Compound  Symmetry  Functional  Result
PbSbO2I  I4mm, #107  optB86b-vdW  mass per unit volume 7.58 g cm⁻³
Lu3Al2F15  R-3c, #167  r²SCAN  mass per unit volume 4.87 g cm⁻³; energy relative to the most stable decomposition products 42 meV atom⁻¹; cohesive energy of the solid 5.81 eV per atom
NaBe4P3  R-3m, #166  r2SCAN+rVV10  mass per unit volume 2.21 g cm⁻³; energy relative to the most stable decomposition products 25 meV atom⁻¹; cohesive energy of the solid 3.84 eV per atom
Na3Al3(BO3)4  F-43c  r²SCAN  mass per unit volume 2.01 g cm⁻³; energy relative to the most stable decomposition products 18 meV atom⁻¹; cohesive energy of the solid 6.07 eV per atom
CsCu3O2  P-3m1, #164  r2SCAN+rVV10  mass per unit volume 4.88 g cm⁻³; energy relative to the most stable decomposition products 3 meV atom⁻¹; cohesive energy of the solid 3.96 eV per atom
ThIrSi3  I4mm  r²SCAN  mass per unit volume 9.54 g cm⁻³; energy relative to the most stable decomposition products -13 meV atom⁻¹; cohesive energy of the solid 6.26 eV per atom; DOS(E_F) 0.35 per eV per atom
Th2Al2C3  Pnnm  r²SCAN  mass per unit volume 8.32 g cm⁻³; energy relative to the most stable decomposition products -46 meV atom⁻¹; cohesive energy of the solid 6.44 eV per atom; DOS(E_F) 0.06 per eV per atom
Ti3W2NiSi3  Amm2, #38  r²SCAN  mass per unit volume 8.42 g cm⁻³; energy relative to the most stable decomposition products 9 meV atom⁻¹; cohesive energy of the solid 6.07 eV per atom; DOS(E_F) 0.35 per eV per atom
HfCu  Pm-3m, #221  r²SCAN  mass per unit volume 12.07 g cm⁻³; cohesive energy of the solid 5.27 eV per atom; DOS(E_F) 0.66 per eV per atom
AgAlSnSe4  I-4, #82  r2SCAN+rVV10  mass per unit volume 5.06 g cm⁻³; energy relative to the most stable decomposition products 14 meV atom⁻¹; cohesive energy of the solid 3.61 eV per atom
Ba5Nd6O5(BO3)6  R3m  r²SCAN  mass per unit volume 5.62 g cm⁻³
La2InAl2Sn  Imm2, #44  r²SCAN  mass per unit volume 5.73 g cm⁻³; cohesive energy of the solid 4.10 eV per atom; DOS(E_F) 0.341 per eV per atom